First-principles data

formula  space group  system  functional  result
CsGdS2  R-3m  (10-14) surface, ending in S over CsGd  r²SCAN+rVV10  outer atoms move out from slab middle (S) -0.06 Å
CoSn(BO3)2  R-3  (10-14) facet, terminated by 2 O over CoSnB2O2  r²SCAN+U  outer atoms move out from slab middle (O) -0.02 Å